First-principles data

Formula & Symmetry & System & Method & Remark & Highest optical phonon frequency at Γ [cm⁻¹] \\
\hline
Nb4CN3 & P4/mmm & - & r²SCAN & without LO-TO splitting & 602 \\
BaAlGe & I41md & - & GGA-PBEsol & without LO-TO splitting & 295 \\
cubic Al2LiRh & Fm-3m & - & GGA-PBEsol & without LO-TO splitting & 455 \\
CaF2-type CoSi2 & - & under 5 GPa & MACE-MPA-0 (machine-learned potential) & without LO-TO splitting & 332 \\
AlCl3 & R-3c & - & GGA-PBEsol & without LO-TO splitting & 366 \\
hcp Ti & - & -2.4% equibiaxial strain in (0001) & spline MEAM (force field) & without LO-TO splitting & 210 \\
cubic AgMo3 & Pm-3m & - & TPSS & without LO-TO splitting & 243 \\
hcp Hf & P63/mmc & - & GGA-PBE & without LO-TO splitting & 97 \\